Calculated properties

PBEsol (partly with r2SCAN force constants) + T-matrix and Boltzmann transport run on rutile SnO2 (#136), Na atom occupying a Sn lattice site, charge state -3, free-carrier scattering neglected, directionally averaged (remark: the same calculation in r2SCAN missed its lab check on dopants that give free carriers; the defect's scattering is probably a little low; the change in the bonds probably reaches beyond the atoms calculated) finished: defect density threshold for 10% suppression of κph at T = 300 K = 2.1e+19 per cm³, defect density threshold for 50% suppression of κph at T = 300 K = 3.1e+20 per cm³
PBEsol (partly with r2SCAN force constants) + T-matrix and Boltzmann transport run on Ga1 In1 O4 Zn1 (#160), S atom occupying an O lattice site, ordered cell, site: O, coordination: 1 Ga + 3 Zn, defect charge: 0, directional avg. (remark: the same calculation in r2SCAN missed its lab check; the real, disordered material conducts heat much less well) finished: defect density threshold for 10% suppression of κph at T = 300 K = 7.2e+19 per cm³
HSE06 (partly with r2SCAN force constants) + T-matrix and Boltzmann transport run on 3C-SiC (F-43m), Cd on C's site, charge +4, no free-carrier scattering (remark: the same calculation in r2SCAN missed its lab check on dopants that give free carriers; the defect's scattering is probably a little low; from a small supercell, whose images affect the defect strongly; rough, as an atom is too loosely held to be harmonic) finished: defect density threshold for 10% suppression of κph at T = 300 K = 2.7e+18 per cm³, defect density threshold for 50% suppression of κph at T = 300 K = 4.4e+19 per cm³
HSE06 (partly with r2SCAN force constants) + T-matrix and Boltzmann transport run on BN (F-43m), interstitial Li, charge +1, no free-carrier scattering (remark: the same calculation in r2SCAN missed its lab check on dopants that give free carriers; the defect's scattering is probably a little low) finished: defect density threshold for 10% suppression of κph at T = 300 K = 2.8e+19 per cm³, defect density threshold for 50% suppression of κph at T = 300 K = 5.2e+20 per cm³
PBEsol (partly with r2SCAN force constants) + T-matrix and Boltzmann transport run on Al1 N1, Se atom occupying a N lattice site, charge state +1, free-carrier scattering neglected, directionally averaged (remark: the same calculation in r2SCAN missed its lab check on dopants that give free carriers; the defect's scattering is probably a little low) finished: defect density threshold for 10% suppression of κph at T = 300 K = 2.8e+18 per cm³, defect density threshold for 50% suppression of κph at T = 300 K = 5e+19 per cm³
HSE06 (partly with r2SCAN force constants) + T-matrix and Boltzmann transport run on β-Ga2O3, Fe interstitial, defects with charge +1 and 3 unpaired electrons, no phonon scattering by free carriers, mean over crystal directions (remark: the same calculation in r2SCAN missed its lab check on dopants that give free carriers; the defect's scattering is probably a little low; leaves out scattering by the defect's spin or reorientation; rough, as an atom is too loosely held to be harmonic) finished: defect density threshold for 10% suppression of κph at T = 300 K = 2.7e+19 per cm³, defect density threshold for 50% suppression of κph at T = 300 K = 5.2e+20 per cm³
r2SCAN + T-matrix and Boltzmann transport run on monoclinic HfO2 (#14), Be atom occupying a Hf lattice site, Be shifted off its lattice site (interstitial-like, adjacent vacancy), net defect charge -2, no phonon scattering by carriers, direction-averaged (remark: this method missed its lab check on dopants that give free carriers; the defect's scattering is probably a little low; the host's anharmonic force constants fit less well than usual) finished: defect density threshold for 10% suppression of κph at T = 300 K = 3.1e+19 per cm³, defect density threshold for 50% suppression of κph at T = 300 K = 4.2e+20 per cm³
HSE06 (partly with r2SCAN force constants) + T-matrix and Boltzmann transport run on diamond cubic Si (Fd-3m), Al on Si's site, charge -1, no free-carrier scattering (remark: the same calculation in r2SCAN missed its lab check on dopants that give free carriers) finished: defect density threshold for 10% suppression of κph at T = 300 K = 4.4e+19 per cm³, defect density threshold for 50% suppression of κph at T = 300 K = 1e+21 per cm³
r2SCAN + T-matrix and Boltzmann transport run on cubic BAs (F-43m), interstitial N, charge -1, no free-carrier scattering (remark: this method missed its lab check on dopants that give free carriers; rough, as an atom is too loosely held to be harmonic) finished: defect density threshold for 10% suppression of κph at T = 300 K = 8.5e+17 per cm³, defect density threshold for 50% suppression of κph at T = 300 K = 9.2e+18 per cm³
HSE06 (partly with r2SCAN force constants) + T-matrix and Boltzmann transport run on zinc-blende InP (F-43m), vacancy on In's site, charge -3, no free-carrier scattering (remark: the same calculation in r2SCAN missed its lab check on dopants that give free carriers; the defect's scattering is probably a little low; the change in the bonds probably reaches beyond the atoms calculated; from a small supercell, whose images affect the defect strongly; a lower structure may have been missed; this charge state may not be the stable one) finished: defect density threshold for 10% suppression of κph at T = 300 K = 9.4e+17 per cm³, defect density threshold for 50% suppression of κph at T = 300 K = 1.4e+19 per cm³
PBEsol (partly with r2SCAN force constants) + T-matrix and Boltzmann transport run on bixbyite In2O3 (Ia-3), B on In's site, C2-symmetric In site, neutral, B relaxed off the site, like an interstitial beside a vacancy (remark: the same calculation in r2SCAN missed its lab check) finished: defect density threshold for 10% suppression of κph at T = 300 K = 1.7e+19 per cm³, defect density threshold for 50% suppression of κph at T = 300 K = 3.1e+20 per cm³
r2SCAN + T-matrix and Boltzmann transport run on diamond-cubic Ge (Fd-3m), interstitial P, charge +1, no free-carrier scattering (remark: this method missed its lab check on dopants that give free carriers) finished: defect density threshold for 10% suppression of κph at T = 300 K = 1.7e+18 per cm³, defect density threshold for 50% suppression of κph at T = 300 K = 3.9e+19 per cm³
PBEsol (partly with r2SCAN force constants) + T-matrix and Boltzmann transport run on α-Al2O3 (R-3c), Fe on Al's site, charge +2, 3 unpaired electrons, no free-carrier scattering, averaged over directions (remark: the same calculation in r2SCAN missed its lab check on dopants that give free carriers; the defect's scattering is probably a little low; leaves out scattering by the defect's spin or reorientation) finished: defect density threshold for 10% suppression of κph at T = 300 K = 6.1e+19 per cm³
HSE06 (partly with r2SCAN force constants) + T-matrix and Boltzmann transport run on O1 Zn1, La atom occupying a Zn lattice site, charge state +1, free-carrier scattering neglected, directionally averaged (remark: the same calculation in r2SCAN missed its lab check on dopants that give free carriers; the defect's scattering is probably a little low) finished: defect density threshold for 10% suppression of κph at T = 300 K = 4.7e+18 per cm³, defect density threshold for 50% suppression of κph at T = 300 K = 1.2e+20 per cm³
r2SCAN + T-matrix and Boltzmann transport run on Ga1 N1, Li interstitial, charge state +1, free-carrier scattering neglected, directionally averaged (remark: this method missed its lab check on dopants that give free carriers; the defect's scattering is probably a little low) finished: defect density threshold for 10% suppression of κph at T = 300 K = 1.5e+19 per cm³, defect density threshold for 50% suppression of κph at T = 300 K = 3.3e+20 per cm³
HSE06 (partly with r2SCAN force constants) + T-matrix and Boltzmann transport run on C (#227), substitutional S dopant, zero net charge (remark: the same calculation in r2SCAN missed its lab check; from a small supercell, whose images affect the defect strongly; the force constants are rough) finished: defect density threshold for 10% suppression of κph at T = 300 K = 8.7e+17 per cm³, defect density threshold for 50% suppression of κph at T = 300 K = 1.3e+19 per cm³
r2SCAN + T-matrix and Boltzmann transport run on wurtzite BeO (P63mc), Li on Be's site, charge -1, no free-carrier scattering, averaged over directions (remark: this method missed its lab check on dopants that give free carriers; the defect's scattering is probably a little low) finished: defect density threshold for 10% suppression of κph at T = 300 K = 1.8e+19 per cm³, defect density threshold for 50% suppression of κph at T = 300 K = 2.4e+20 per cm³
PBEsol (partly with r2SCAN force constants) + T-matrix and Boltzmann transport run on zinc-blende GaP (F-43m), Si on P's site, charge -1, no free-carrier scattering (remark: the same calculation in r2SCAN missed its lab check on dopants that give free carriers; the defect's scattering is probably a little low) finished: defect density threshold for 10% suppression of κph at T = 300 K = 4.8e+19 per cm³, defect density threshold for 50% suppression of κph at T = 300 K = 8.2e+20 per cm³
PBEsol (partly with r2SCAN force constants) + T-matrix and Boltzmann transport run on Mg1 O1, B atom occupying a Mg lattice site, -1 charge state, B displaced from the lattice site on relaxation, without phonon–carrier scattering (remark: the same calculation in r2SCAN missed its lab check on dopants that give free carriers; the defect's scattering is probably a little low) finished: defect density threshold for 10% suppression of κph at T = 300 K = 1.8e+19 per cm³, defect density threshold for 50% suppression of κph at T = 300 K = 2.6e+20 per cm³
HSE06 (partly with r2SCAN force constants) + T-matrix and Boltzmann transport run on As1 In1, Fe atom occupying an In lattice site, charge state 0, 5 unpaired spins (remark: the same calculation in r2SCAN missed its lab check; leaves out scattering by the defect's spin or reorientation) finished: defect density threshold for 10% suppression of κph at T = 300 K = 3.1e+19 per cm³, defect density threshold for 50% suppression of κph at T = 300 K = 4.5e+20 per cm³
HSE06 (partly with r2SCAN force constants) + T-matrix and Boltzmann transport run on As1 Ga1, V_Ga, q = -3, no scattering by free electrons or holes (remark: the same calculation in r2SCAN missed its lab check on dopants that give free carriers; the defect's scattering is probably a little low; the change in the bonds probably reaches beyond the atoms calculated; from a small supercell, whose images affect the defect strongly; a lower structure may have been missed; this charge state may not be the stable one) finished: defect density threshold for 10% suppression of κph at T = 300 K = 4.7e+18 per cm³, defect density threshold for 50% suppression of κph at T = 300 K = 6.4e+19 per cm³
HSE06 (partly with r2SCAN force constants) + T-matrix and Boltzmann transport run on Al1 As1, C atom occupying an Al lattice site, q = +1, no scattering by free electrons or holes (remark: the same calculation in r2SCAN missed its lab check on dopants that give free carriers; the defect's scattering is probably a little low) finished: defect density threshold for 10% suppression of κph at T = 300 K = 5.4e+18 per cm³, defect density threshold for 50% suppression of κph at T = 300 K = 9.1e+19 per cm³
r2SCAN + T-matrix and Boltzmann transport run on zinc-blende BP, Sb atom occupying a P lattice site, zero net charge (remark: this method missed its lab check) finished: defect density threshold for 10% suppression of κph at T = 300 K = 1e+18 per cm³, defect density threshold for 50% suppression of κph at T = 300 K = 3e+19 per cm³
PBEsol (partly with r2SCAN force constants) + T-matrix and Boltzmann transport run on monoclinic ZrO2 (#14), Sb atom occupying a Zr lattice site, charge state +1, free-carrier scattering neglected, directionally averaged (remark: the same calculation in r2SCAN missed its lab check on dopants that give free carriers; the defect's scattering is probably a little low; the host's anharmonic force constants fit less well than usual) finished: defect density threshold for 10% suppression of κph at T = 300 K = 5e+19 per cm³
r2SCAN + T-matrix and Boltzmann transport run on zinc-blende Ge0.5Si0.5, O interstitial, ordered model, charge q = 0 (remark: this method missed its lab check; the real, disordered material conducts heat much less well; rough, as an atom is too loosely held to be harmonic) finished: defect density threshold for 10% suppression of κph at T = 300 K = 5.7e+18 per cm³, defect density threshold for 50% suppression of κph at T = 300 K = 1e+20 per cm³
r2SCAN + T-matrix and Boltzmann transport run on B3 AlP, Co atom occupying an Al lattice site, net charge: -1, unpaired electrons: 3, free-carrier scattering omitted (remark: this method missed its lab check on dopants that give free carriers; the defect's scattering is probably a little low; leaves out scattering by the defect's spin or reorientation) finished: defect density threshold for 10% suppression of κph at T = 300 K = 1.5e+19 per cm³, defect density threshold for 50% suppression of κph at T = 300 K = 2e+20 per cm³